Simulation summary

Compound, Space group, Theory, Bulk modulus [GPa], measured
Na2Mg2SbP, Cm, PBEsol, 22, -
rhombohedral MoSi7C8, R3m, PET-MAD-S 1.6 (machine-learned potential), 207, -
fcc Au, -, PBEsol, 174, "bulk modulus 173.2 GPa (298 K, isothermal)"
monoclinic SnPt2S3Se3, Cm, MACE-MPA-0+D3(BJ) (machine-learned potential), 51, -